Si₂H₆ on the Si(100)-(2×1):H surface, one H on every dimer atom, non-dissociative adsorption, θ = 0.85 nm⁻² by r²SCAN+rVV10 → adsorption-induced vacuum level shift 0.02 eV
IrSi (Pnma, #62), interstitial H atom, most stable site with zero-point energy, H next to 3 Ir and 2 Si, H taken from H2 gas by DFT (r2SCAN) (remark: not checked against measurements) → E_sol (with ZPE) 0.63 eV
the aqueous cleavage of the Si-O bond of Si(CH3)(OH)2-OSiH3 (a cluster model of a low-k organosilicate) by water (helped by ethylenediamine), 3 further explicit waters, etchant at 1 mol/L, associative path by ωB97M-V/SMD//B3LYP-D4 (remark: this method missed its lab check) → gas-phase electronic energy term in the Gibbs free energy barrier ΔG‡ at 25 °C -0.4 kJ/mol, implicit solvation contribution to the free energy barrier at 25 °C -10.6 kJ/mol, contribution of the zero-point energy change to the free energy of activation at 25 °C 14.2 kJ/mol, thermal contribution to the activation enthalpy (excluding zero-point energy) at 25 °C -3.4 kJ/mol, entropy correction (-TΔS) to the Gibbs activation energy at 25 °C 61.3 kJ/mol
bond-breaking step that turns adsorbed CH₃C(CH)CH₂ into adsorbed CH₃C(CH)CH plus hydrogen adatom on Al/Rh-terminated RhAl(110) by rev-vdW-DF2 (remark: not checked against measurements) → ΔEr (each adsorbed species calculated separately) 0.06 eV
wurtzite AlN alloyed with Sc at 16.7% of the cation sites, (0001) film, -3% biaxial strain, one Al₄₀Sc₈N₄₈ SQS, lowest-barrier unconstrained switching path found, 48 f.u. by r²SCAN+rVV10 (remark: not checked against measurements) → polarisation switching barrier 86.6 meV per formula unit
dissociation of adsorbed CHCHCH into adsorbed C₂H₂ and CH on the Si-terminated CoSi₂(111) surface by harmonic transition-state theory on rev-vdW-DF2 (remark: this method missed its lab check on barriers) → log10(kf/s⁻¹) at 200 °C -0.7, log10(kf/s⁻¹) at 300 °C 1.6, log10(kf/s⁻¹) at 400 °C 3.3, log10 kb (s⁻¹ per site, unit coverages) at 300 °C 8.0
wurtzite AlN with Mg on 8.33% of the cation sites and Ti on 8.33% of the cation sites, (0001) film at 0% biaxial strain, one quasi-random Al40Mg4Ti4N48 cell, uniform polarization reversal through the layered hexagonal structure by r²SCAN+rVV10 (remark: not checked against measurements) → polarisation switching barrier 318.9 meV per formula unit, energy difference between the reversed and initial states at fixed dopant positions 5.8 meV per formula unit, Ps along c (ΔP/2) 129.0 μC cm⁻²
wurtzite GaN (P6₃mc, #186), interstitial P diffusion, path: the lowest for long-range travel within one plane, charge +3 by hybrid DFT (HSE06) (remark: not checked against measurements) → diffusion energy barrier 1.26 eV, migration volume (positive if pressure raises the barrier) 2.4 Å^3, slope of migration energy vs. tensile biaxial strain in the (001) plane -265 meV/%, lowest (signed) strain coefficient of the migration energy among orientations, under uniaxial tension along [100] -156 meV/%, maximum strain derivative of the migration barrier over orientations, uniaxial stress along [100] (tensile strain positive) -52 meV/%
substitutional Cl on the O site in amorphous In-Ga-O (In:Ga = 2:1), averaged over sites, Fermi level at EC, chemical potentials from ½Cl₂ and ½O₂ by DFT (r2SCAN) (remark: a learned potential made the glass; not checked against measurements; some sites trap no further electrons; some of its traps are shallow in r2SCAN, and may ionise in a larger cell) → formation energy at charge -1 4.09 eV
gaseous Mo(NMe2)3, name: tris(dimethylamido)molybdenum by B2GP-PLYP-D3(BJ)//ωB97X-D3(BJ) → electronic energy difference E(doublet) − E(quartet) 0.42 eV
bare Ru(0001) versus β-Si3N4(0001) with 6.0 OH and 6.0 NH per nm², initial uptake of tricarbonyl(trimethylenemethane)ruthenium after the inhibitor aniline (100 Pa; a layer with a one-molecule gap in each cell wherever it stays), precursor at 10 Pa by transition-state theory on optB88-vdW//r²SCAN+rVV10 (no better than guessing on published processes) (remark: r2SCAN+rVV10 missed its lab check on sticking probabilities; first steps on ideal surfaces, not a film's selectivity; the slab has a lower form; this approach missed its lab check on selectivity; uptake on Ru(0001) may be too high; uptake on hydroxylated Si3N4 may be too low) → log₁₀ of the uptake selectivity ratio, Ru(0001) over hydroxylated Si₃N₄, at 150 °C 12.8
methylated silica glass (SiCOH) with three Si atoms per methyl group (simulation cell Si₃₀C₁₀O₅₅H₃₀), reaction Si-O + NH3 → Si-NH2 + H-O of one molecule with one Si-O bond, attack at Si bearing 3 O and 1 C, leaving O attached to 2 Si with a bond angle of 151°, at one 1.63 Å bond selected for a low-energy product by rev-vdW-DF2 on r²SCAN+rVV10 geometries (remark: barely checked against measurements; the glass is a bond-switching model; probably about 0.2 eV too low, to judge by coupled cluster on molecules) → energy of the activated complex relative to the free gas and the bare glass 1.08 eV, activation energy relative to the molecule's lowest-energy state next to the bond 1.25 eV